Calculated properties

Formula, System, Functional, Remark, Result
polar orthorhombic (Pca21) HfO2 with Sc on 6.25% of the cation sites and F on 3.12% of the anion sites, "stress-free, one quasi-random Hf30Sc2O62F2 cell, single domain, axis 1 the long one and 3 along the polarization as counted from fluorite", r²SCAN+rVV10, not checked against measurements, "piezoelectric constant d33 -1.9 pm/V; piezoelectric constant d31 -2.6 pm/V; piezoelectric constant d32 -1.9 pm/V; piezoelectric constant d15 -2.6 pm/V; piezoelectric constant d24 6.0 pm/V; piezoelectric constant d33,f of a clamped film (along c) -3.23 pm/V"
wurtzite AlN with Er on 4.17% of the cation sites, "stress-free, one quasi-random Al46Er2N48 cell, single domain", DFT-HSE06, the same calculation in r2SCAN+rVV10 missed its lab check, "piezoelectric constant d33 6.2 pm/V; piezoelectric constant d31 -2.5 pm/V; piezoelectric constant d15 -2.9 pm/V; piezoelectric constant d33,f of a clamped film (along c) 4.53 pm/V"
wurtzite Al0.67Sc0.33N co-doped with Ca (8.33% of cation sites) and Hf (8.33% of cation sites), "stress-free, one quasi-random Al24Sc16Hf4Ca4N48 cell, single domain", DFT-r2SCAN, "the same calculation in r2SCAN+rVV10 missed its lab check; uncertain, as one strain is very soft; functionals disagree widely", piezoelectric constant d33 46.9 pm/V
Pca2₁ ZrO2 with 18.8% Ti on the cation sites, "stress-free, one quasi-random Zr26Ti6O64 cell, single domain, axis 1 the long one and 3 along the polarization as counted from fluorite", DFT (LDA), "not checked against measurements; uncertain, as one strain is very soft; functionals disagree widely", piezoelectric constant d33 -3.7 pm/V
"Hf0.5Zr0.5O2:(In,Nb) in the polar Pca2₁ phase, on 12.5% and 12.5% of cation sites respectively", "stress-free, one quasi-random Hf12Zr12In4Nb4O64 cell, single domain, axis 1 the long one and 3 along the polarization as counted from fluorite", DFT-HSE06, not checked against measurements, "piezoelectric constant d33 -2.5 pm/V; piezoelectric constant d31 -13.3 pm/V; piezoelectric constant d32 -1.4 pm/V; piezoelectric constant d15 -8.2 pm/V; piezoelectric constant d24 6.2 pm/V; piezoelectric constant d33,f of a clamped film (along c) -5.01 pm/V"
polar orthorhombic HfO2 (space group 29) with cation-site Lu at 12.5% and compensating O vacancies on 3.12% of the O sublattice, "stress-free, one quasi-random Hf28Lu4O62 cell, single domain, axis 1 the long one and 3 along the polarization as counted from fluorite", DFT-r2SCAN, not checked against measurements, "piezoelectric constant d33 -0.6 pm/V; piezoelectric constant d31 0.0 pm/V; piezoelectric constant d32 -2.4 pm/V; piezoelectric constant d15 1.6 pm/V; piezoelectric constant d24 8.1 pm/V; piezoelectric constant d33,f of a clamped film (along c) -1.41 pm/V"
wurtzite AlN co-doped with Ga (12.5% of cation sites) and La (12.5% of cation sites), "stress-free, one quasi-random Al36Ga6La6N48 cell, single domain", r²SCAN+rVV10, this method missed its lab check, "piezoelectric constant d33 6.7 pm/V; piezoelectric constant d31 -2.9 pm/V; piezoelectric constant d15 -6.7 pm/V; piezoelectric constant d33,f of a clamped film (along c) 4.77 pm/V"
wurtzite Al0.67Sc0.33N carrying Be on the cation sublattice at 8.33% site occupancy and O on the anion sublattice at 8.33% site occupancy, "stress-free, one quasi-random Al28Sc16Be4N44O4 cell, single domain", DFT-PBEsol, "the same calculation in r2SCAN+rVV10 missed its lab check; uncertain, as one strain is very soft; functionals disagree widely", piezoelectric constant d33 29.7 pm/V
"polar orthorhombic (Pca2_1) ZrO2, Gd on 12.5% of cation sites, Ti on 6.25% of cation sites, compensating O vacancies on 3.12% of O sites", "stress-free, one quasi-random Zr26Gd4Ti2O62 cell, single domain, axis 1 the long one and 3 along the polarization as counted from fluorite", DFT-HSE06, not checked against measurements; the polar phase is strongly distorted, "piezoelectric constant d33 -0.7 pm/V; piezoelectric constant d31 -1.8 pm/V; piezoelectric constant d32 -0.6 pm/V; piezoelectric constant d15 0.5 pm/V; piezoelectric constant d24 10.0 pm/V; piezoelectric constant d33,f of a clamped film (along c) -1.41 pm/V"
wurtzite-structure Al0.67Sc0.33N with 4.17% of its cation sites occupied by La, "stress-free, one quasi-random Al30Sc16La2N48 cell, single domain", DFT-PBEsol, the same calculation in r2SCAN+rVV10 missed its lab check, "piezoelectric constant d33 28.6 pm/V; piezoelectric constant d31 -10.4 pm/V; piezoelectric constant d15 -3.9 pm/V; piezoelectric constant d33,f of a clamped film (along c) 14.33 pm/V"
wurtzite AlN with Zn on 25% of the cation sites and Sn on 25% of the cation sites, "stress-free, one quasi-random Al24Zn12Sn12N48 cell, single domain", DFT (LDA), the same calculation in r2SCAN+rVV10 missed its lab check, "piezoelectric constant d33 6.3 pm/V; piezoelectric constant d31 -3.0 pm/V; piezoelectric constant d15 -5.5 pm/V; piezoelectric constant d33,f of a clamped film (along c) 4.40 pm/V"
polar orthorhombic (Pca21) ZrO2 with Mn on 9.38% of the cation sites and compensating vacancies on 4.69% of the O sites, "stress-free, one quasi-random Zr29Mn3O61 cell, single domain, axis 1 the long one and 3 along the polarization as counted from fluorite", DFT-PBEsol, not checked against measurements; a more distorted form of the stress-free polar phase is lower, "piezoelectric constant d33 -1.2 pm/V; piezoelectric constant d31 1.2 pm/V; piezoelectric constant d32 -2.8 pm/V; piezoelectric constant d15 2.7 pm/V; piezoelectric constant d24 15.0 pm/V; piezoelectric constant d33,f of a clamped film (along c) -1.88 pm/V"
wurtzite Al0.75Sc0.25N carrying Ca on the cation sublattice at 4.17% site occupancy and O on the anion sublattice at 4.17% site occupancy, "stress-free, one quasi-random Al34Sc12Ca2N46O2 cell, single domain", DFT-HSE06, the same calculation in r2SCAN+rVV10 missed its lab check, "piezoelectric constant d33 16.1 pm/V; piezoelectric constant d31 -6.0 pm/V; piezoelectric constant d15 -2.8 pm/V; piezoelectric constant d33,f of a clamped film (along c) 9.64 pm/V"
"polar orthorhombic (Pca2_1) ZrO2, Y on 12.5% of cation sites, Ce on 6.25% of cation sites, compensating O vacancies on 3.12% of O sites", "stress-free, one quasi-random Zr26Y4Ce2O62 cell, single domain, axis 1 the long one and 3 along the polarization as counted from fluorite", DFT-HSE06, not checked against measurements; the polar phase is strongly distorted, "piezoelectric constant d33 -0.4 pm/V; piezoelectric constant d31 0.4 pm/V; piezoelectric constant d32 -1.9 pm/V; piezoelectric constant d15 1.1 pm/V; piezoelectric constant d24 11.8 pm/V; piezoelectric constant d33,f of a clamped film (along c) -0.89 pm/V"
wurtzite-structure Al0.83Sc0.17N with 16.7% of its cation sites occupied by Lu, "stress-free, one quasi-random Al32Sc8Lu8N48 cell, single domain", DFT-HSE06, the same calculation in r2SCAN+rVV10 missed its lab check, "piezoelectric constant d33 18.8 pm/V; piezoelectric constant d31 -7.2 pm/V; piezoelectric constant d15 -2.9 pm/V; piezoelectric constant d33,f of a clamped film (along c) 10.37 pm/V"
"wurtzite AlN alloyed with Sc at 50% of cation sites, where Sc-containing and Sc-free basal cation planes alternate", "stress-free, Al24Sc24N48 cell, single domain", DFT-r2SCAN, functionals disagree widely, "piezoelectric constant d33 18.1 pm/V; piezoelectric constant d33,f of a clamped film (along c) 8.89 pm/V"
polar orthorhombic (Pca21) ZrO2 with Ge on 3.12% of the cation sites and uncompensated vacancies on 3.12% of the O sites, "stress-free, one quasi-random Zr31GeO62 cell, single domain, axis 1 the long one and 3 along the polarization as counted from fluorite", DFT-r2SCAN, not checked against measurements, "piezoelectric constant d33 -1.9 pm/V; piezoelectric constant d31 -3.6 pm/V; piezoelectric constant d32 -3.8 pm/V; piezoelectric constant d15 -3.6 pm/V; piezoelectric constant d24 8.9 pm/V; piezoelectric constant d33,f of a clamped film (along c) -4.17 pm/V"
"polar orthorhombic (Pca21) Hf0.5Zr0.5O2 with Mg on 3.12% of the cation sites, compensating vacancies on 1.56% of the O sites and uncompensated vacancies on 3.12% of the O sites", "stress-free, one quasi-random Zr16Hf15MgO61 cell, single domain, axis 1 the long one and 3 along the polarization as counted from fluorite", DFT (LDA), not checked against measurements, "piezoelectric constant d33 -3.6 pm/V; piezoelectric constant d31 0.5 pm/V; piezoelectric constant d32 -2.0 pm/V; piezoelectric constant d15 0.5 pm/V; piezoelectric constant d24 12.0 pm/V; piezoelectric constant d33,f of a clamped film (along c) -4.17 pm/V"
polar orthorhombic (Pca21) HfO2 with Ti on 12.5% of the cation sites, "stress-free, one quasi-random Hf28Ti4O64 cell, single domain, axis 1 the long one and 3 along the polarization as counted from fluorite", DFT-PBEsol, not checked against measurements; functionals disagree widely, "piezoelectric constant d33 -2.4 pm/V; piezoelectric constant d33,f of a clamped film (along c) -4.78 pm/V"
"Zr-doped Pca21 HfO2, 75% of cation sites, with (010)-layered dopants occupying adjacent cation planes in sequence", "stress-free, Zr24Hf8O64 cell, single domain, axis 1 the long one and 3 along the polarization as counted from fluorite", DFT-PBEsol, not checked against measurements, "piezoelectric constant d33 -2.4 pm/V; piezoelectric constant d31 -2.3 pm/V; piezoelectric constant d32 -2.7 pm/V; piezoelectric constant d15 -2.9 pm/V; piezoelectric constant d24 9.0 pm/V; piezoelectric constant d33,f of a clamped film (along c) -4.08 pm/V"
wurtzite GaN with Mg on 6.25% of the cation sites and compensating vacancies on 2.08% of the N sites, "stress-free, one quasi-random Ga45Mg3N47 cell, single domain", DFT-HSE06, the same calculation in r2SCAN+rVV10 missed its lab check, "piezoelectric constant d33 3.1 pm/V; piezoelectric constant d31 -1.6 pm/V; piezoelectric constant d15 -3.3 pm/V; piezoelectric constant d33,f of a clamped film (along c) 2.29 pm/V"
wurtzite GaN co-doped with Ca (4.17% of cation sites) and Hf (4.17% of cation sites), "stress-free, one quasi-random Ga44Ca2Hf2N48 cell, single domain", DFT-HSE06, the same calculation in r2SCAN+rVV10 missed its lab check, "piezoelectric constant d33 4.0 pm/V; piezoelectric constant d31 -1.8 pm/V; piezoelectric constant d15 -3.2 pm/V; piezoelectric constant d33,f of a clamped film (along c) 2.85 pm/V"
wurtzite Ga0.75Sc0.25N with La on 2.08% of the cation sites, "stress-free, one quasi-random Ga35Sc12LaN48 cell, single domain", DFT (LDA), the same calculation in r2SCAN+rVV10 missed its lab check, "piezoelectric constant d33 10.4 pm/V; piezoelectric constant d31 -4.2 pm/V; piezoelectric constant d15 -4.5 pm/V; piezoelectric constant d33,f of a clamped film (along c) 6.40 pm/V"
wurtzite-structure AlN with 12.5% of its cation sites occupied by B, "stress-free, one quasi-random Al42B6N48 cell, single domain", DFT-r2SCAN, the same calculation in r2SCAN+rVV10 missed its lab check, "piezoelectric constant d33 3.9 pm/V; piezoelectric constant d31 -1.6 pm/V; piezoelectric constant d15 -1.2 pm/V; piezoelectric constant d33,f of a clamped film (along c) 3.04 pm/V"